Computed values

## D022 NbPd3 (I4/mmm), Si substituting for Pd (site 1 of 2), 6.67% Si
DFT-r2SCAN results
a-axis length: 3.895 angstrom
lattice parameter c: 8.021 angstrom
⟨d⟩ from the doped site to its 12 NNs: 2.776 angstrom
relative variation of the volume per atom: -0.378 %